Calculated properties

With PET-OMat-S (machine-learned potential), we obtain for AuCaCuLa (P3m1) a Voigt–Reuss–Hill shear modulus of 17.18 GPa, a Hill Young's modulus EH of 46.31 GPa, a C11 of 70.69 GPa, a C12 of 41.59 GPa, a C13 of 35.53 GPa and a C33 of 91.87 GPa.

With LDA, we obtain for CsRbMgSe2 (I-4m2) a volume per atom of 34.0 A^3/atom.

With r²SCAN+D3(BJ), we obtain for SICl (P1) (on the lattice of SeICl) a calculated electronic band gap of 1.62 eV.

Calculations on CuIn4Ni2 (I4/mmm) with TM (remark: doubtful) yield an electronic density of states near the Fermi level (within about 0.2 eV) of 0.379 states/eV per atom.